Simulation summary

Task: estimate the DFT-PBEsol result for a H-for-N substitution in chromium mononitride (I4/mmm, no. 139) (on 1 of 16 sublattice sites).
Answer: ΔE_sub 0.84 eV

Q: What does mBEEF give for an AgGa2Al3(010) slab (C2/m, no. 12) (4.3 Å thick)?
A: The WF is 4.59 eV.

Task: estimate the HSEsol result for karrooite (magnesium dititanate).
Answer: calculated maximum gap around the Fermi energy 4.471 eV and calculated energy separation between the highest filled and lowest empty states 4.471 eV
Experimentally, it has a band gap of 3.6 eV (298 K).

Q: What does DFT (LDA) give for Ta2NbSe6H3 (Cm, no. 8)?
A: The alloy formation enthalpy from the R3m parent compounds TaSe2H and NbSe2H is -0.503 meV per atom.